the reaction Ir(MeCp)(chd)* → Ir(cyclo[C(CH2)CHCHCHCH])(chd)* + H* on Ir(211) (chd: 1,3-cyclohexadiene) was studied in harmonic transition-state theory on r2SCAN+rVV10//rev-vdW-DF2 (remark: the same calculation in rev-vdW-DF2 missed its lab check on barriers; an adsorbate's ring lies on the surface, and has nearly left its metal), where its decadic logarithm of the forward rate coefficient in s⁻¹ at 200 °C equals -0.6, its decadic logarithm of the forward rate coefficient in s⁻¹ at 300 °C equals 1.8 and its decadic logarithm of the forward rate coefficient in s⁻¹ at 400 °C equals 3.5.
N2O* → NO* + N* on Ru(0001) with 1.9 nm⁻² of preadsorbed 1,3-cyclohexadiene (1.59 nm² cell, chd: 1,3-cyclohexadiene) was studied in harmonic transition-state theory on r2SCAN+rVV10//rev-vdW-DF2 (remark: the same calculation in rev-vdW-DF2 missed its lab check on clean surfaces' barriers), where its decadic logarithm of the forward rate coefficient in s⁻¹ at 200 °C equals 9.8, its decadic logarithm of the forward rate coefficient in s⁻¹ at 300 °C equals 10.3, its decadic logarithm of the forward rate coefficient in s⁻¹ at 400 °C equals 10.7, its log10(k_rev/s⁻¹) at 300 °C, per site at unit coverages equals -6.0 and its log10(reaction probability per collision from the gas) at 300 °C, site blocking by the layer ignored equals 0.0.
Within harmonic transition-state theory on RPBE//rev-vdW-DF2, the reaction Co(Me-amd)2* → Co(CH3NC(CH2)NCH3)(Me-amd)* + H* on Si-terminated CoSi2(111) precovered with 8.1 Cl per nm² (1.49 nm² cell, Me-amd: N,N'-dimethylacetamidinate) (remark: the surface itself rearranges; includes a transfer of charge that depends on the cell, and is probably overstated; may be too fast, as any rise to the separated fragments isn't counted) is found to have a decadic logarithm of the forward rate coefficient in s⁻¹ at 200 °C of -21.5, a decadic logarithm of the forward rate coefficient in s⁻¹ at 300 °C of -15.8 and a decadic logarithm of the forward rate coefficient in s⁻¹ at 400 °C of -11.8.
the reaction Ni(iPr-dad)* → Ni* + iPr-dad* on Al-terminated Ni2Al3(10-11) (iPr-dad: 1,4-diisopropyl-1,4-diazabutadiene) was studied in harmonic transition-state theory on r2SCAN+rVV10//rev-vdW-DF2 (remark: the same calculation in rev-vdW-DF2 missed its lab check on barriers; the barrier may be far too high, as the top wasn't joined to the reactant; no saddle, as the path falls straight to the products), where its decadic logarithm of the forward rate coefficient in s⁻¹ at 200 °C equals 7.1, its decadic logarithm of the forward rate coefficient in s⁻¹ at 300 °C equals 8.1 and its decadic logarithm of the forward rate coefficient in s⁻¹ at 400 °C equals 8.9.
Within harmonic transition-state theory on optB88-vdW//rev-vdW-DF2, the reaction Rh(cod)(Cp)* → Rh(Cp)* + cod* on Rh(111) precovered with 1.3 (Cp) per nm² (1.57 nm² cell, cod: 1,5-cyclooctadiene) (remark: the same calculation in rev-vdW-DF2 missed its lab check on clean surfaces' barriers; DFT didn't follow the whole path; may be too fast, as any rise to the separated fragments isn't counted) is found to have a decadic logarithm of the forward rate coefficient in s⁻¹ at 200 °C of -1.2, a decadic logarithm of the forward rate coefficient in s⁻¹ at 300 °C of 1.4, a decadic logarithm of the forward rate coefficient in s⁻¹ at 400 °C of 3.3 and a log10(reaction probability per collision from the gas) at 300 °C, site blocking by the layer ignored of -5.8.
the reaction CF3C(O)CC(CF3)O* → CF2C(O)CC(CF3)O* + F* on Al/Cu-terminated θ-CuAl2(101) was studied in harmonic transition-state theory on rev-vdW-DF2 (remark: this method missed its lab check on barriers), where its decadic logarithm of the forward rate coefficient in s⁻¹ at 200 °C equals 10.5, its decadic logarithm of the forward rate coefficient in s⁻¹ at 300 °C equals 10.9, its decadic logarithm of the forward rate coefficient in s⁻¹ at 400 °C equals 11.2 and its log10(k_rev/s⁻¹) at 300 °C, per site at unit coverages equals -2.4.
Within harmonic transition-state theory on rev-vdW-DF2, Mo(C6H6)2(ads) → Mo(C6H6)(ads) + C6H6(ads) on Mo(321) (remark: this method missed its lab check on barriers; an adsorbate's ring lies on the surface, and has nearly left its metal; close to its periodic image, so may depend on the cell's size; the barrier may be too low, as DFT didn't follow the whole path; DFT didn't follow the whole path; an earlier saddle may be higher) is found to have a decadic logarithm of the forward rate coefficient in s⁻¹ at 200 °C of 11.2, a decadic logarithm of the forward rate coefficient in s⁻¹ at 300 °C of 11.5, a decadic logarithm of the forward rate coefficient in s⁻¹ at 400 °C of 11.7 and a log10(k_rev/s⁻¹) at 300 °C, per site at unit coverages of 5.5.
Within harmonic transition-state theory on optB88-vdW//rev-vdW-DF2, the reaction Ru(Me-amd)2(CO)2* → Ru(Me-amd)2(CO)* + CO* on Al-terminated RuAl(100) precovered with 14.9 Al per nm² (1.61 nm² cell, Me-amd: N,N'-dimethylacetamidinate) (remark: the same calculation in rev-vdW-DF2 missed its lab check on clean surfaces' barriers; the surface itself rearranges; the saddle has no imaginary mode on a rigid slab; the layer is metastable; an earlier saddle may be higher; may be too fast, as any rise to the separated fragments isn't counted) is found to have a decadic logarithm of the forward rate coefficient in s⁻¹ at 200 °C of 4.9, a decadic logarithm of the forward rate coefficient in s⁻¹ at 300 °C of 6.1 and a decadic logarithm of the forward rate coefficient in s⁻¹ at 400 °C of 6.9.